DFT results

PBEsol run on tetragonal Rb2ZnGeSe4 (No. 121), (100) in-plane biaxial strain of -1% finished: calculated minimum vertical band gap = 1.934 eV
r2SCANh run on AgBiOSe (P4/nmm) finished: calculated minimum vertical band gap = 1.549 eV
DD-PBE0 run on tetragonal Mg2AgAlTe4 (No. 121) finished: calculated minimum vertical band gap = 2.715 eV
DSH run on rhombohedral CsLaO2 (No. 160) finished: calculated minimum vertical band gap = 5.619 eV